[r2SCAN] K₂CsSbO₄ [I4̄]: density = 3.666 g/cm³, mean distance to the nearest neighbour = 2.238 Å, lattice constant a = 7.073 Å, lattice constant c = 7.187 Å, mean distance from the Cs site to its 4 nearest neighbours = 2.942 Å
[r2SCAN] RbKZn2F6 [Fm-3m]: density = 4.507 g/cm³, mean distance to the nearest neighbour = 2.210 Å, lattice constant a = 8.165 Å, mean distance from K to its 12 nearest neighbours = 2.887 Å, mean distance from Rb to its 12 nearest neighbours = 2.887 Å
[HSE06] ordered Cs₀.₅K₀.₅MgSb₀.₂₅As₀.₇₅ [I4mm]: density = 3.506 g/cm³, mean distance to the nearest neighbour = 3.024 Å, lattice constant a = 6.606 Å, lattice constant c = 17.10 Å, mean distance from Sb to its 4 nearest neighbours = 2.887 Å, mean distance from As to its 4 nearest neighbours = 2.741 Å
[r2SCAN] B₂CO [I4̄2d]: density = 3.211 g/cm³, mean distance to the nearest neighbour = 1.588 Å, lattice constant a = 3.707 Å, lattice constant c = 7.471 Å, mean distance from the O site to its 4 nearest neighbours = 1.656 Å